Calculated properties

Within GGA-PBEsol, MnZn<sub>2</sub>CoSe<sub>4</sub> [No. 111] (under uniaxial strain of -0.75% in the [001] direction) (remark: doubtful; without LO-TO splitting) is found to have a highest-frequency Γ mode without LO–TO splitting of 283 cm⁻¹.
FeCoS<sub>2</sub> [No. 115] (in the unit cell of MnCoS<sub>2</sub>) was studied in rVV10, where its near-Fermi-level density of states (DOS, window half-width ≈ 0.2 eV) equals 0.520 states/eV per atom and its Fermi velocity averaged over the Fermi surface equals 3.237 10⁵ m/s.
Within SevenNet-l3i5 (machine-learned potential), SnPtO4 [I41md] is found to have a Hill-averaged shear modulus G<sub>H</sub> of 64.58 GPa, an aggregate Young's modulus Y (VRH) of 175.1 GPa, a single-crystal elastic constant C11 of 387.7 GPa, a single-crystal elastic constant C12 of 30.21 GPa, a single-crystal elastic constant C13 of 157.6 GPa and a single-crystal elastic constant C33 of 383.9 GPa.
Within AM05, wurtzite BeTe is found to have a computed minimum direct energy gap of 2.742 eV. Experiment gives BeTe (F-43m) a smallest direct gap of 4.1 eV (298 K).